## La2O3(0001) (hexagonal, hydroxylated, 10.0 OH/nm²), O atom (bonded to H and C, and to La of the surface; accepting 2 H bonds from O, donating an H bond to O) of intact adsorbed iPrOH, adsorbed at a surface density of 0.83 × 10¹⁴ per cm²
r2SCAN ΔSCF on r2SCAN+rVV10 geometries results
remark: not checked against measurements; one of several forms of this termination; the surface is metastable, as it has a lower form
initial-state part of the O 1s shift (relative to O bonded to H and C in gaseous iPrOH): -0.71 eV